Calculated properties

pair of neutral K and Te atoms in vacuum, lowest state identified, atoms colliding head-on, vs. initial relative kinetic energy | scalar-relativistic Hartree-Fock (remark: not checked against measurements) | distance of closest approach (at 1 eV): 2.356 Å | distance of closest approach (at 3 eV): 2.164 Å | distance of closest approach (at 10 eV): 1.844 Å | distance of closest approach (at 30 eV): 1.502 Å | distance of closest approach (at 100 eV): 1.167 Å | distance of closest approach (at 300 eV): 0.866 Å
pair of neutral O and W atoms in vacuum, lowest state identified, atoms colliding head-on, vs. initial relative kinetic energy | scalar-relativistic CCSD(T) (remark: not checked against measurements; lacks spin-orbit coupling, which matters here) | distance of closest approach (at 1 eV): 1.293 Å | distance of closest approach (at 3 eV): 1.263 Å | distance of closest approach (at 10 eV): 1.186 Å | distance of closest approach (at 30 eV): 1.056 Å | distance of closest approach (at 100 eV): 0.862 Å
pair of neutral Ni and Ag atoms in vacuum, lowest state identified, atoms colliding head-on, vs. initial relative kinetic energy | scalar-relativistic CCSD(T) (remark: not checked against measurements; less sure, as one determinant describes the pair poorly) | distance of closest approach (at 30 eV): 1.335 Å
pair of neutral B and Si atoms in vacuum, lowest state identified, atoms colliding head-on, vs. initial relative kinetic energy | scalar-relativistic Hartree-Fock (remark: not checked against measurements) | distance of closest approach (at 1000 eV): 0.269 Å | distance of closest approach (at 3000 eV): 0.1448 Å
an isolated pair of neutral Cl and Ta atoms, lowest electronic state found, head-on collision, by centre-of-mass energy | scalar-relativistic CCSD(T) (remark: not checked against measurements; lacks spin-orbit coupling, which matters here) | distance of closest approach (at 10 eV): 1.524 Å | distance of closest approach (at 30 eV): 1.326 Å | distance of closest approach (at 100 eV): 1.061 Å
an isolated pair of neutral Rh and Pt atoms, lowest electronic state found, head-on collision, by centre-of-mass energy | scalar-relativistic Hartree-Fock (remark: not checked against measurements) | distance of closest approach (at 300 eV): 0.968 Å | distance of closest approach (at 1000 eV): 0.737 Å | distance of closest approach (at 3000 eV): 0.542 Å
pair of neutral Ga and Zr atoms in vacuum, lowest state identified, atoms colliding head-on, vs. initial relative kinetic energy | scalar-relativistic ωB97M-V (remark: not checked against measurements) | distance of closest approach (at 1 eV): 2.015 Å | distance of closest approach (at 3 eV): 1.863 Å | distance of closest approach (at 10 eV): 1.625 Å | distance of closest approach (at 30 eV): 1.368 Å | distance of closest approach (at 100 eV): 1.080 Å | distance of closest approach (at 300 eV): 0.831 Å
pair of neutral In and Bi atoms in vacuum, lowest state identified, atoms colliding head-on, vs. initial relative kinetic energy | scalar-relativistic MP2 (remark: not checked against measurements) | distance of closest approach (at 300 eV): 1.039 Å
pair of neutral As and I atoms in vacuum, lowest state identified, atoms colliding head-on, vs. initial relative kinetic energy | scalar-relativistic r²SCAN (remark: not checked against measurements) | distance of closest approach (at 1 eV): 1.962 Å | distance of closest approach (at 3 eV): 1.877 Å | distance of closest approach (at 10 eV): 1.700 Å | distance of closest approach (at 30 eV): 1.470 Å | distance of closest approach (at 100 eV): 1.171 Å | distance of closest approach (at 300 eV): 0.914 Å
pair of neutral Co and Hg atoms in vacuum, lowest state identified, atoms colliding head-on, vs. initial relative kinetic energy | scalar-relativistic LDA (remark: not checked against measurements) | distance of closest approach (at 1000 eV): 0.657 Å | distance of closest approach (at 3000 eV): 0.4806 Å
pair of neutral H and P atoms in vacuum, lowest state identified, atoms colliding head-on, vs. initial relative kinetic energy | scalar-relativistic PBE0 (remark: not checked against measurements) | distance of closest approach (at 1000 eV): 0.1138 Å | distance of closest approach (at 3000 eV): 0.0518 Å
pair of neutral Cr and W atoms in vacuum, lowest state identified, atoms colliding head-on, vs. initial relative kinetic energy | scalar-relativistic PBE0 (remark: not checked against measurements) | distance of closest approach (at 300 eV): 0.836 Å | distance of closest approach (at 1000 eV): 0.630 Å | distance of closest approach (at 3000 eV): 0.4542 Å
pair of neutral P and Tc atoms in vacuum, lowest state identified, atoms colliding head-on, vs. initial relative kinetic energy | scalar-relativistic ωB97M-V (remark: not checked against measurements) | distance of closest approach (at 1000 eV): 0.532 Å | distance of closest approach (at 3000 eV): 0.3612 Å
pair of neutral Be and Sn atoms in vacuum, lowest state identified, atoms colliding head-on, vs. initial relative kinetic energy | scalar-relativistic ωB97M-V (remark: not checked against measurements) | distance of closest approach (at 1000 eV): 0.3686 Å | distance of closest approach (at 3000 eV): 0.230 Å
pair of neutral Ne and Te atoms in vacuum, lowest state identified, atoms colliding head-on, vs. initial relative kinetic energy | scalar-relativistic PBE0 (remark: not checked against measurements) | distance of closest approach (at 1000 eV): 0.502 Å | distance of closest approach (at 3000 eV): 0.3332 Å
pair of neutral In and Te atoms in vacuum, lowest state identified, atoms colliding head-on, vs. initial relative kinetic energy | scalar-relativistic CCSD(T) (remark: not checked against measurements) | distance of closest approach (at 1 eV): 2.033 Å | distance of closest approach (at 3 eV): 1.940 Å | distance of closest approach (at 10 eV): 1.757 Å | distance of closest approach (at 30 eV): 1.523 Å | distance of closest approach (at 100 eV): 1.242 Å | distance of closest approach (at 300 eV): 0.997 Å
an isolated pair of neutral Ca and Cr atoms, lowest electronic state found, head-on collision, by centre-of-mass energy | scalar-relativistic LDA (remark: not checked against measurements) | distance of closest approach (at 1 eV): 1.850 Å | distance of closest approach (at 3 eV): 1.628 Å | distance of closest approach (at 10 eV): 1.392 Å | distance of closest approach (at 30 eV): 1.171 Å | distance of closest approach (at 100 eV): 0.911 Å | distance of closest approach (at 300 eV): 0.694 Å
pair of neutral Cd and Bi atoms in vacuum, lowest state identified, atoms colliding head-on, vs. initial relative kinetic energy | scalar-relativistic LDA (remark: not checked against measurements) | distance of closest approach (at 300 eV): 1.030 Å | distance of closest approach (at 1000 eV): 0.771 Å | distance of closest approach (at 3000 eV): 0.567 Å
pair of neutral Ni and Xe atoms in vacuum, lowest state identified, atoms colliding head-on, vs. initial relative kinetic energy | scalar-relativistic MP2 (remark: not checked against measurements) | distance of closest approach (at 30 eV): 1.346 Å | distance of closest approach (at 100 eV): 1.092 Å
pair of neutral H and Hf atoms in vacuum, lowest state identified, atoms colliding head-on, vs. initial relative kinetic energy | scalar-relativistic MP2 (remark: not checked against measurements; lacks spin-orbit coupling, which matters here) | distance of closest approach (at 1 eV): 1.242 Å | distance of closest approach (at 3 eV): 1.148 Å | distance of closest approach (at 10 eV): 0.968 Å | distance of closest approach (at 30 eV): 0.760 Å | distance of closest approach (at 100 eV): 0.538 Å
an isolated pair of neutral Y and Ta atoms, lowest electronic state found, head-on collision, by centre-of-mass energy | scalar-relativistic MP2 (remark: not checked against measurements) | distance of closest approach (at 300 eV): 0.935 Å | distance of closest approach (at 1000 eV): 0.695 Å | distance of closest approach (at 3000 eV): 0.514 Å
pair of neutral Be and N atoms in vacuum, lowest state identified, atoms colliding head-on, vs. initial relative kinetic energy | scalar-relativistic Hartree-Fock (remark: not checked against measurements) | distance of closest approach (at 1 eV): 1.250 Å | distance of closest approach (at 3 eV): 1.151 Å | distance of closest approach (at 10 eV): 0.951 Å | distance of closest approach (at 30 eV): 0.749 Å | distance of closest approach (at 100 eV): 0.478 Å | distance of closest approach (at 300 eV): 0.3061 Å
pair of neutral Sb and I atoms in vacuum, lowest state identified, atoms colliding head-on, vs. initial relative kinetic energy | scalar-relativistic PBE0 (remark: not checked against measurements) | distance of closest approach (at 1 eV): 2.126 Å | distance of closest approach (at 3 eV): 2.034 Å | distance of closest approach (at 10 eV): 1.844 Å | distance of closest approach (at 30 eV): 1.595 Å | distance of closest approach (at 100 eV): 1.281 Å | distance of closest approach (at 300 eV): 1.012 Å
pair of neutral H and Zn atoms in vacuum, lowest state identified, atoms colliding head-on, vs. initial relative kinetic energy | scalar-relativistic LDA (remark: not checked against measurements) | distance of closest approach (at 1 eV): 1.128 Å | distance of closest approach (at 3 eV): 1.021 Å | distance of closest approach (at 10 eV): 0.838 Å | distance of closest approach (at 30 eV): 0.634 Å | distance of closest approach (at 100 eV): 0.4283 Å | distance of closest approach (at 300 eV): 0.2843 Å